Calculated properties

Calculations on manganese aluminum (space group No. 123) with DFT (LDA) yield a theoretical band gap of 0.00 eV.

With DFT (LDA), we obtain for In<sub>3</sub>Ga<sub>4</sub>AlAs<sub>8</sub> (space group No. 6) (+1% (010) biaxial strain) a volume of 24.5 Å³ per atom.

With WC, we obtain for MoPd<sub>4</sub> (space group No. 87) (+2% (001) biaxial strain) a density of states within about 0.2 eV of the Fermi level of 0.817 states/eV per atom.

Calculations on Ca2Sb2O7 (space group P21) with r2SCANh yield a theoretical smallest direct gap of 1.938 eV.

Calculations on HfNb<sub>3</sub>N<sub>2</sub> (space group No. 99) with PET-OMat-S (machine-learned potential) yield a bulk modulus of 207 GPa.

With DFT (r2SCAN), we obtain for In<sub>7</sub>AlSb<sub>8</sub> (space group No. 25) (uniaxially strained by -3% along [001]) a lattice constant c of 12.49 Å.

Calculations on HfZrTi2S4Se4 (space group C2/m) (at 3 GPa) with r2SCAN+D3(BJ) yield a volume of 20.7 Å³ per atom.

With DFT (PBEsol), we obtain for Cu<sub>2</sub>HgPbS<sub>3</sub>Se (space group No. 9) a density of states within about 0.4 eV of the Fermi level of 0.399 states/eV per atom and an energy relative to the Cm order of 1.356 meV/atom.

With HSE06+D3(BJ), we obtain for C₁₀H₁₀AgN₂S₈ (space group P-1) a volume of 13.0 Å³ per atom.

Calculations on GeCl<sub>2</sub>F (space group No. 139) with hybrid DFT (HSE06) yield a theoretical band gap of 2.06 eV.

Calculations on Li<sub>2</sub>TaBiO<sub>6</sub> (space group No. 146) (+3% [0001]/[11-20] shear strain) with DFT (r2SCAN) yield a median energy of the optical transitions of 6.291 eV, an energy relative to the unstrained cell of 3.184 meV/atom and a shear stress of 3.069 GPa.

Calculations on Ru<sub>9</sub>Ni (space group No. 187) (-3.6% biaxial strain in (0001), no Poisson relaxation) with DFT (r2SCAN) yield a mean distance to the nearest neighbour of 2.574 Å, a shortest distance from Ni to its first shell of neighbours of 2.520 Å and a longest distance from Ni to its first shell of neighbours of 2.602 Å.

Calculations on YNiIn<sub>5</sub> (space group No. 123) with PET-OMat-S (machine-learned potential) yield a volume of 22.9 Å³ per atom.

With DFT (PBEsol), we obtain for GeIn2Te4 (space group I-4m2) an energy of formation of -0.11 eV per atom.

Calculations on Ca<sub>2</sub>Ni<sub>2</sub>Al (space group No. 71) with MACE-MPA-0 (machine-learned potential) yield a lowest optical phonon at the zone centre (negative if imaginary) of 100.9 cm⁻¹.

Calculations on Fe<sub>2</sub>Pt<sub>3</sub>Pd<sub>7</sub> (space group No. 12) (+3.6% [010]/[100] shear strain) with mTASK yield a density of states within about 0.4 eV of the Fermi level of 0.720 states/eV per atom, a spin polarisation near the Fermi level of -28.44 % and a largest spin moment on one atom of 3.716 μB.

With DFT (PBEsol), we obtain for WTlCl<sub>6</sub> (space group No. 216) a Poisson's ratio (Hill average) of 0.338, a longitudinal speed of sound in a polycrystal of 2.077 km/s, a transverse speed of sound in a polycrystal of 1.029 km/s and an elastic Debye temperature of 113.1 K.

With hybrid DFT (HSE06), we obtain for La<sub>2</sub>AsTe (space group No. 67) an energy of formation of -1.86 eV per atom.

With DFT (r2SCAN), we obtain for silicon carbide (space group No. 115) an energy of formation of 0.56 eV per atom. In experiments on SiC (phase not stated), the formation enthalpy is -0.338 eV/atom (298 K).

With DFT (PBEsol), we obtain for B5P2Bi2Sb (space group R3m) a volume of 16.1 Å³ per atom.

With hybrid DFT (HSE06), we obtain for Sr<sub>2</sub>MgS<sub>3</sub> (space group No. 164) a lattice constant a of 4.071 Å, a lattice constant c of 9.984 Å, a density of 3.427 g/cm³ and a mean distance to the nearest neighbour of 2.844 Å.

Calculations on LaCdIn<sub>2</sub>Al<sub>4</sub> (space group No. 123) with DFT (r2SCAN) yield a volume of 23.2 Å³ per atom.

With HSE06+D3(BJ), we obtain for C54H58Si2 (space group P-1) a theoretical band gap of 1.14 eV.

With DFT (r2SCAN), we obtain for SnO (space group Pmn21) (remark: doubtful: the differences between the cells may be largely numerical noise or rounding) a mean electron mass of 0.35 electron masses.

Calculations on CrZrN2 (space group C2/m) (spins parallel) with BLYP yield a density of states within about 0.4 eV of the Fermi level of 0.384 states/eV per atom, a spin polarisation near the Fermi level of -4.27 % and a largest spin moment on one atom of 2.508 μB.

Calculations on Ti<sub>2</sub>Fe<sub>2</sub>Rh<sub>2</sub>AlGa (space group No. 115) with hybrid DFT (HSE06) yield a volume of 12.9 Å³ per atom.

Calculations on ZnNi<sub>2</sub>Br<sub>6</sub> (space group No. 162) (at the lattice parameters of CdNi<sub>2</sub>Br<sub>6</sub>) with PBEsol+DMFT yield a largest lasting moment of a d shell in the paramagnet of 1.881 μB and a largest instantaneous moment of a d shell of 1.914 μB.

With DFT (PBEsol), we obtain for cubic perovskite thallium cadmium fluoride a median energy of the optical transitions of 7.542 eV.

Calculations on bismuth diselenide (space group No. 2) (2 GPa) with HSE12+SOC yield a theoretical smallest direct gap of 0.406 eV and a hole mass (harmonic mean over directions) of 0.172 m_e.

With HSE06+D3, we obtain for HfSn<sub>4</sub>Se<sub>10</sub> (space group No. 164) a lattice constant a of 3.797 Å, a lattice constant c of 31.74 Å, a density of 6.046 g/cm³, a mean distance to the nearest neighbour of 2.690 Å, a shortest distance from Hf to its first shell of neighbours of 2.674 Å and a longest distance from Hf to its first shell of neighbours of 2.674 Å.

Calculations on La<sub>2</sub>Te<sub>2</sub>HF (space group No. 187) with DFT (r2SCAN) (remark: doubtful: two programs disagree under PBEsol) yield a hole mass (harmonic mean over directions) of 0.652 m_e.

Calculations on Rb<sub>4</sub>AuI<sub>2</sub>Cl (space group No. 2) with PET-MAD-S 1.6 (machine-learned potential) yield a volume of 44.8 Å³ per atom.